single Ti atom on free-standing monolayer 1H-MoSe₂ with a V_MoSe6 vacancy complex (one Mo and its six Se neighbours missing) / rev-vdW-DF2 on r2SCAN+rVV10 geometries (remark: not checked against measurements; may not be converged; the empty opening is metastable; a trap on the path costs more to leave; leaving the opening costs more) / ΔE‡ for passage through the sheet, relative to the landing site 0.36 eV
Re adatom on free-standing DV-graphene / HSE06+rVV10 on r2SCAN+rVV10 geometries (remark: not checked against measurements; leaving the opening costs more) / ΔE‡ for passage through the sheet, relative to the landing site 1.48 eV
Cr (single atom) / free-standing pristine 1L 1T-PtSe₂ / r2SCAN+rVV10 (remark: not checked against measurements; may not be converged; a trap on the path costs more to leave; assumes that the spin changes freely) / ΔE‡ for passage through the sheet, relative to the landing site 0.65 eV
single Pb atom on freestanding pristine monolayer 1H-MoTe₂ / r2SCAN+rVV10 (remark: not checked against measurements) / ΔE‡ for passage through the sheet, relative to the landing site 3.58 eV
Cs adatom on free-standing graphene with a F-passivated six-atom pore (one ring missing), one F on each of the 6 rim atoms / rev-vdW-DF2 on r2SCAN+rVV10 geometries (remark: not checked against measurements) / ΔE‡ for passage through the sheet, relative to the landing site 3.20 eV
one Li atom on a free-standing 1H-MoS₂ monolayer with an S tetravacancy, two adjacent sites vacant in both the top and bottom faces / r2SCAN+rVV10 (remark: not checked against measurements) / ΔE‡ for passage through the sheet, relative to the landing site 2.47 eV
single Co adatom on a free-standing pristine hexagonal SiO₂ bilayer / rev-vdW-DF2 on r2SCAN+rVV10 geometries (remark: not checked against measurements) / ΔE‡ for passage through the sheet, relative to the landing site 0.01 eV / barrier to cross the sheet from its most stable binding site 0.03 eV
single magnesium atom on free-standing graphene with a divacancy whose 4 rim atoms alternate N, O, N, ... / r2SCAN+rVV10 (remark: not checked against measurements; the atom falls into the opening, which then holds it; leaving the opening costs more) / ΔE‡ for passage through the sheet, relative to the landing site 0.00 eV
one Sb atom on a free-standing 1H-WSe₂ monolayer with an Se tetravacancy, two adjacent sites vacant in both the top and bottom faces / HSE06+rVV10 on r2SCAN+rVV10 geometries (remark: not checked against measurements; leaving the opening costs more) / ΔE‡ for passage through the sheet, relative to the landing site 1.25 eV
one Ni atom on a substrate-free 1T-SnS₂ single layer with an isolated S vacancy in the upper atomic plane of S / r2SCAN+rVV10 (remark: not checked against measurements) / activation energy for passing through the sheet from above, starting from the landing site 1.25 eV / energy barrier for penetration through the sheet from below, measured from the landing site 2.03 eV / barrier to cross the sheet from its most stable binding site 2.22 eV
Na adatom on a free-standing 1H-WSe₂ monolayer with a nearest-neighbour Se divacancy in the top layer / r2SCAN+rVV10 (remark: not checked against measurements) / activation energy for passing through the sheet from above, starting from the landing site 5.95 eV / energy barrier for penetration through the sheet from below, measured from the landing site 5.42 eV
Mg single atom on pristine GaS monolayer, free-standing / r2SCAN+rVV10 (remark: not checked against measurements) / ΔE‡ for passage through the sheet, relative to the landing site 1.69 eV
Sb adatom on a free-standing 1T-SnS₂ monolayer with a nearest-neighbour S divacancy across the layer, one vacancy in the top and one in the bottom face / rev-vdW-DF2 on r2SCAN+rVV10 geometries (remark: not checked against measurements) / ΔE‡ for passage through the sheet, relative to the landing site 1.92 eV / barrier to cross the sheet from its most stable binding site 1.94 eV
single Rh atom on freestanding pristine monolayer 1H-WS₂ / HSE06+rVV10 on r2SCAN+rVV10 geometries (remark: not checked against measurements) / ΔE‡ for passage through the sheet, relative to the landing site 4.65 eV
one Pt atom on free-standing monolayer 1T-PtSe2 with one Pt vacancy / RPBE on r2SCAN+rVV10 geometries (remark: not checked against measurements; a trap on the path costs more to leave; from below, a trap on the path costs more to leave) / activation energy for passing through the sheet from above, starting from the landing site 0.08 eV / energy barrier for penetration through the sheet from below, measured from the landing site 2.00 eV
one Pd atom on free-standing graphene with a single C vacancy under 6% biaxial tensile strain / rev-vdW-DF2 on r2SCAN+rVV10 geometries (remark: not checked against measurements; leaving the opening costs more) / ΔE‡ for passage through the sheet, relative to the landing site 1.23 eV